Computed values

| crystal | symmetry | system | lab value | method | remark | net magnetic moment [μB/atom] |
|---|---|---|---|---|---|---|
| CuV2S4 | Fd-3m | - | - | HSEsol | - | 0.4 |
| Bi₂FeAlO₆ | Pmm2 | - | - | vdW-DF-C09 | not the ground state | 0.5 |
| Mn3Co3Sn2 | P-4m2 | - | - | GGA-PBE | - | 1.5 |
| Bi₂RuAlO₆ | R3̄ | - | - | vdW-DF-C09 | - | 0.1 |
| VSi₄C₅ | Imm2 | - | - | GGA-PBEsol | - | 0.1 |
| Pt₂MgCoO₄ | P2/m | - | - | r2SCAN meta-GGA | - | 0.1 |
| Ru3HgC | Pm-3m | - | - | LAK | - | 0.5 |
| La₂MnAlO₆ | P4/mmm | - | - | GGA-PBE | doubtful | 0.4 |
| MnFeCo₃Ni₃ | P4mm | - | - | AM05 | - | 1.3 |
| triiron aluminide | Fm3̄m | - | saturation moment per atom 1.3 μB | GGA-PBEsol | - | 1.5 |
| M'-type dysprosium tantalate | - | ε_[010] = -3%, uniaxial | - | r2SCANh | not the ground state | 0.8 |
| rocksalt gadolinium monosulfide | - | -3% isotropic strain within the (112̄0) plane | - | GGA-PBEsol | - | 0.0 |
| MoReTe4 | P-6m2 | - | - | r2SCAN+rVV10 | - | 0.2 |
| TiSi2 | Fm-3m | - | - | r2SCAN meta-GGA | - | 0.3 |
| AgCrTe₂ | R3m | - | - | PBE0 | - | 0.8 |
| NbCo₂ | Fd3̄m | in the unit cell of MoCo₂ | - | GGA-PBEsol | - | 0.0 |